Calculated properties

Tm2Ni4InGa [Pmm2], (001) surface | learned potential, on a structure that it relaxed and DFT didn't | adsorption energy of H by a learned potential, on a structure that it relaxed and DFT didn't -0.33 eV | adsorption energy of N by a learned potential, on a structure that it relaxed and DFT didn't -0.65 eV | adsorption energy of H less that of N by a learned potential, on a structure that it relaxed and DFT didn't 0.33 eV
Cd2Ni4Tb3(001) slab [Immm, #71] | learned potential, on a structure that it relaxed and DFT didn't | adsorption energy of H by a learned potential, on a structure that it relaxed and DFT didn't -0.12 eV | adsorption energy of CH3 by a learned potential, on a structure that it relaxed and DFT didn't 1.07 eV | adsorption energy of H less that of CH3 by a learned potential, on a structure that it relaxed and DFT didn't -1.19 eV
GaCu(0001) slab [P6/mmm, #191] | learned potential, on a structure that it relaxed and DFT didn't | adsorption energy of H by a learned potential, on a structure that it relaxed and DFT didn't -0.06 eV | adsorption energy of CH3 by a learned potential, on a structure that it relaxed and DFT didn't 0.75 eV | adsorption energy of H less that of CH3 by a learned potential, on a structure that it relaxed and DFT didn't -0.81 eV
FeTaP(210) slab [Pnma, #62] | learned potential, on a structure that it relaxed and DFT didn't | adsorption energy of H by a learned potential, on a structure that it relaxed and DFT didn't -0.90 eV | adsorption energy of N by a learned potential, on a structure that it relaxed and DFT didn't -0.81 eV | adsorption energy of H less that of N by a learned potential, on a structure that it relaxed and DFT didn't -0.09 eV
AlPtMg(101) slab [Pnma, #62] | learned potential, on a structure that it relaxed and DFT didn't | adsorption energy of H by a learned potential, on a structure that it relaxed and DFT didn't -0.14 eV | adsorption energy of CH3 by a learned potential, on a structure that it relaxed and DFT didn't 0.38 eV | adsorption energy of H less that of CH3 by a learned potential, on a structure that it relaxed and DFT didn't -0.52 eV
Hf2Ga2C [P-3m1], (0001) surface | learned potential, on a structure that it relaxed and DFT didn't | adsorption energy of H by a learned potential, on a structure that it relaxed and DFT didn't -0.19 eV
Sn2RhNd(010) slab [Cmcm, #63] | learned potential, on a structure that it relaxed and DFT didn't | adsorption energy of H by a learned potential, on a structure that it relaxed and DFT didn't -0.09 eV | adsorption energy of CH3 by a learned potential, on a structure that it relaxed and DFT didn't 0.71 eV | adsorption energy of H less that of CH3 by a learned potential, on a structure that it relaxed and DFT didn't -0.80 eV
Bi2CuLa(001) slab [P4/nmm, #129] | learned potential, on a structure that it relaxed and DFT didn't | adsorption energy of H by a learned potential, on a structure that it relaxed and DFT didn't 0.10 eV | adsorption energy of CH3 by a learned potential, on a structure that it relaxed and DFT didn't 0.93 eV | adsorption energy of H less that of CH3 by a learned potential, on a structure that it relaxed and DFT didn't -0.82 eV
AuPdBa2(001) slab [P21/m, #11] | learned potential, on a structure that it relaxed and DFT didn't | adsorption energy of H by a learned potential, on a structure that it relaxed and DFT didn't -0.33 eV | adsorption energy of O by a learned potential, on a structure that it relaxed and DFT didn't -0.89 eV | adsorption energy of OH by a learned potential, on a structure that it relaxed and DFT didn't -1.5 eV
CuZrAs2(112) slab [P4/nmm, #129] | learned potential, on a structure that it relaxed and DFT didn't | adsorption energy of H by a learned potential, on a structure that it relaxed and DFT didn't -0.71 eV | adsorption energy of CH3 by a learned potential, on a structure that it relaxed and DFT didn't 0.23 eV | adsorption energy of H less that of CH3 by a learned potential, on a structure that it relaxed and DFT didn't -0.94 eV
Tb2Ni2Cd3 [Cmmm], (010) surface | learned potential, on a structure that it relaxed and DFT didn't | adsorption energy of H by a learned potential, on a structure that it relaxed and DFT didn't 0.24 eV | adsorption energy of CH3 by a learned potential, on a structure that it relaxed and DFT didn't 0.91 eV | adsorption energy of H less that of CH3 by a learned potential, on a structure that it relaxed and DFT didn't -0.68 eV
CoNbAs(010) slab [Pnma, #62] | learned potential, on a structure that it relaxed and DFT didn't | adsorption energy of H by a learned potential, on a structure that it relaxed and DFT didn't -1.08 eV | adsorption energy of N by a learned potential, on a structure that it relaxed and DFT didn't -2.23 eV | adsorption energy of H less that of N by a learned potential, on a structure that it relaxed and DFT didn't 1.14 eV